DFT results

compound	symmetry	system	experiment	method	remark	mean electron mass [electron masses]
Tl₃AsS₃	R3m, No. 160	at a pressure of 1.5 GPa	-	PBE	-	0.37
GeSi₉	Cm, No. 8	at a pressure of 6 GPa	-	r2SCAN	doubtful	0.26
Cd₃InAlO₆	R3m, No. 160	constrained to the Zn₃InAlO₆ lattice	-	r2SCAN	-	0.21
GeSi₂N₄	Cc, No. 9	+1% [010] uniaxial strain	-	PBE	-	0.42
ZrSn2SSe5	P3m1	-	-	PBE+D3(BJ)	-	0.45
Mo₂SeTe₃	P3m1, No. 156	(0001) in-plane biaxial strain of -2.25%	-	PBE+D2	-	0.41
MgZn₂S₂Se	P3m1, No. 156	-	-	LAK	-	0.22
CdMgZn₂Se₄	P4̄2m, No. 111	biaxially strained by +2.4% in the (110) plane, cell otherwise fixed	-	PBE+D3(BJ)	-	0.10
Hf3ZrS5Se3	Pm	-	-	LDA	doubtful	0.45
MgCdTe₂	P3m1, No. 156	(0001) in-plane biaxial strain of -1.5%	-	PBEsol	-	0.11
LaLu₅Al₂O₁₂	Cm, No. 8	-	-	r2SCAN	-	0.41
TlLiI₂	P4/mmm, No. 123	-	-	r²SCAN+rVV10	-	0.48
rutile stannic oxide	-	(110) in-plane biaxial strain of -0.75%	unstrained SnO2 (P42/mnm): electron mass 0.3 m_e (density-of-states)	LDA	-	0.19
GaBP₂	R3m, No. 160	-	-	r²SCAN+D3(BJ)	-	0.31
InGaO₃	R32, No. 155	(0001) in-plane biaxial strain of -1%	-	PBEsol	-	0.18
B2NP	P3m1	-	-	GFN1-xTB (tight binding)	-	0.74
cubic rubidium cadmium trifluoride	-	-	-	PBE	-	0.43
SrCaSn₂O₆	I4̄2m, No. 121	-	-	LDA	-	0.31
defect chalcopyrite mercury gallium selenide	-	-	-	r2SCAN	-	0.14
MgZnO₂	P6̄m2, No. 187	(101̄0) in-plane biaxial strain of -2.25%	-	PBE+U	-	0.27
ScAl3N4	P-43m	on the lattice of GaAl3N4	-	PBEsol	-	0.67
Sc₂Ti₂O₇	Fd3̄m, No. 227	-	-	MS2	-	1.10
In₃Al₃P₄As₂	Cm, No. 8	(010) in-plane biaxial strain of -0.8%	-	PBEsol	-	0.28
Mg₃ZnSe₄	Cmmm, No. 65	-	-	PBE+D3	-	0.24